Computed values

When a substitutional F impurity at the P site in ordered Ga₀.₇₅Al₀.₂₅P (P4̄3m) (alloy with ordered site occupancies) is calculated with r2SCAN meta-GGA, the nearest-neighbour F–Al distance, charge state +2 is 1.76 angstrom, the off-center displacement of F (charge state +2) is 0.53 angstrom, the nearest-neighbour F–Al distance, charge state 0 is 1.80 angstrom, the off-center displacement of F (charge state 0) is 1.14 angstrom, the nearest-neighbour F–Al distance, charge state -2 is 1.71 angstrom and the off-center displacement of F (charge state -2) is 1.22 angstrom.